First-principles data

formula & symmetry & case & method & result \\
\hline
InNi4Mn & #186 & - & DFT (PBE) & cell length a 4.800 Å; cell length c 7.772 Å \\
Fe2BiTiO6 & #146 & biaxial ε∥ = -1%, (11-20) plane & CHGNet 0.3.0 (machine-learned potential) & ΔE vs. the undeformed cell 1.172 meV/atom; average in-plane stress (σxx + σyy)/2 (tensile > 0) -1.610 GPa \\